Computed values

r2SCAN predicts that Na on an interstitial site at the Shockley partial with a 30° angle between Burgers vector and dislocation line in cubic C [Fd-3m] (Burgers vector 1/6⟨112⟩, line along ⟨110⟩, glide plane (111), core structure: glide set, with its core atoms paired along the line, one defect per 10.1 Å of line) (remark: this method missed its lab check in Si) has a binding energy to the dislocation (positive if they attract, Fermi level 0.07 eV above the valence band) of 9.10 eV and a binding energy to the dislocation (positive if they attract, Fermi level 4.16 eV above the valence band) of 9.62 eV.
HSE06 on r2SCAN geometries gives vacancy-type Frank partial with interstitial Cu at its core, in cubic Si [Fd-3m] (Burgers vector 1/3⟨111⟩, line along ⟨110⟩, fault plane (111), core structure: 5/7 ring, with every atom fourfold, one defect per 15.4 Å of line) (remark: the same calculation in r2SCAN missed its lab check) a binding energy to the dislocation (positive if they attract, Fermi level 0.17 eV above the valence band) of 0.41 eV and a binding energy to the dislocation (positive if they attract, Fermi level 0.92 eV above the valence band) of 0.76 eV.
dielectric-dependent r2SCAN hybrid on r2SCAN geometries predicts that C substituting for Si at the C-core 90° basal Shockley partial dislocation in hexagonal SiC [P6$_{3}$mc] (4H polytype, Burgers vector 1/3⟨1-100⟩, line along ⟨11-20⟩, glide plane (0001), core structure: glide set, with the double-period reconstruction, one defect per 12.3 Å of line) (remark: the same calculation in r2SCAN missed its lab check in Si) has a binding energy to the dislocation (positive if they attract, charge 0) of 1.04 eV.
r2SCAN on PBEsol geometries predicts that S solute substituting for Pt at the 60° dislocation with Burgers vector 1/2⟨110⟩ in cubic Pt [Fm-3m] (1/2⟨110⟩(111) slip system, dislocation line along ⟨110⟩, one defect every 8.3 Å along the dislocation) (remark: this method missed its lab check in other metals) has a binding energy to the dislocation (positive if they attract) of 1.42 eV.
r2SCAN on PBEsol geometries predicts that hafnium replacing tungsten at the pure screw (1/2)⟨111⟩ dislocation in cubic W [Im-3m] (b = 1/2⟨111⟩, line direction ⟨111⟩, defect spacing of 8.2 Å along the line) (remark: this method missed its lab check) has a binding energy to the dislocation (positive if they attract) of 0.13 eV.
r2SCAN predicts that P_As at the perfect screw dislocation in cubic GaAs [F-43m] (Burgers vector 1/2⟨110⟩, line along ⟨110⟩, core structure: glide set, reconstructed with a double period, one defect per 16.0 Å of line) (remark: this method missed its lab check in Si) has a binding energy to the dislocation (positive if they attract, charge 0) of 0.05 eV.
r2SCAN on PBEsol geometries gives P_Mo at a ⟨100⟩-type edge dislocation in cubic Mo [Im-3m] (b = ⟨100⟩, line direction ⟨011⟩, slip plane (011), defect spacing of 8.9 Å along the line) (remark: this method missed its lab check in other metals) a binding energy to the dislocation (positive if they attract) of 2.77 eV.
r2SCAN gives Sb-site Si at the 30° Al-core Shockley partial in cubic AlSb [F-43m] (Burgers vector 1/6⟨112⟩, line along ⟨110⟩, glide plane (111), core structure: glide set, with its core atoms paired along the line, one defect per 17.5 Å of line) (remark: this method missed its lab check in Si; includes the potential of a charged line, which depends on the cell) a binding energy to the dislocation (positive if they attract, Fermi level 0.14 eV above the valence band) of 0.47 eV and a binding energy to the dislocation (positive if they attract, Fermi level 1 eV above the valence band) of -0.05 eV.
dielectric-dependent r2SCAN hybrid on r2SCAN geometries predicts that Au on B's site at the B core of the 30° Shockley partial in BAs [F-43m] (Burgers vector 1/6⟨112⟩, line along ⟨110⟩, glide plane (111), core structure: glide set, with its core atoms paired along the line, one defect per 13.5 Å of line) (remark: the same calculation in r2SCAN missed its lab check in Si) has a binding energy to the dislocation (positive if they attract, Fermi level at mid-gap, charge 0 at the core and -1 in the bulk) of 1.82 eV.
r2SCAN predicts that Cu interstitial at the In-core Lomer dislocation in cubic InP [F-43m] (Burgers vector 1/2⟨110⟩, line along ⟨110⟩, glide plane (001), core structure: 5/7 ring, one defect per 16.7 Å of line) (remark: this method missed its lab check in Si; includes the potential of a charged line, which depends on the cell; the crystal between the cell's cores is strongly sheared) has a binding energy to the dislocation (positive if they attract, charge +1) of 0.62 eV.
HSE06 on r2SCAN geometries predicts that Ge-site W impurity at the 30-degree Shockley partial dislocation in cubic Ge [Fd-3m] (Burgers vector 1/6⟨112⟩, line along ⟨110⟩, glide plane (111), core structure: glide set, with its core atoms paired along the line, one defect per 16.1 Å of line) (remark: the same calculation in r2SCAN missed its lab check in Si; an electronic state is unsure) has a binding energy to the dislocation (positive if they attract, charge 0) of 0.28 eV.
r2SCAN predicts that Se_N at an a-type edge threading dislocation in hexagonal GaN [P6$_{3}$mc] (Burgers vector 1/3⟨11-20⟩, line along [0001], glide plane (1-100), core structure: 8 ring, one defect per 10.4 Å of line) (remark: this method missed its lab check in Si; the clean core has a lower form, which was corrected for; the core shifts or is rebuilt, so it depends on the defects' spacing) has a binding energy to the dislocation (positive if they attract, charge +1) of 2.86 eV.
r2SCAN predicts that Zn-site Li at the 30° S-core Shockley partial in cubic ZnS [F-43m] (Burgers vector 1/6⟨112⟩, line along ⟨110⟩, glide plane (111), core structure: glide set, unreconstructed, one defect per 15.2 Å of line) (remark: this method missed its lab check in Si; the clean core has a lower form, which was corrected for; includes the potential of a charged line, which depends on the cell) has a binding energy to the dislocation (positive if they attract, Fermi level 0.99 eV above the valence band) of 0.42 eV and a binding energy to the dislocation (positive if they attract, Fermi level 2.47 eV above the valence band) of -0.17 eV.
RPBE gives Pt at an Co lattice site, (0001)⟨11-20⟩ edge dislocation, in hexagonal Co [P6$_{3}$/mmc] (Burgers vector b = 1/3⟨11-20⟩, dislocation line ∥ ⟨1-100⟩, glide plane (0001), defect spacing along the line 8.7 Å) (remark: the same calculation in r2SCAN missed its lab check in other metals) a binding energy to the dislocation (positive if they attract) of 0.25 eV.
RPBE on PBEsol geometries gives N interstitial at the 60° 1/2⟨110⟩ dislocation in cubic Au [Fm-3m] (1/2⟨110⟩(111) slip system, dislocation line along ⟨110⟩, one defect every 8.7 Å along the dislocation) (remark: the same calculation in r2SCAN missed its lab check in other metals) a binding energy to the dislocation (positive if they attract) of 0.32 eV.
PBEsol gives Ni on Ta's site at the ⟨100⟩ edge dislocation in Ta [Im-3m] (Burgers vector ⟨100⟩, line along ⟨011⟩, glide plane (011), one defect per 9.3 Å of line) (remark: the same calculation in r2SCAN missed its lab check) a binding energy to the dislocation (positive if they attract) of 1.76 eV.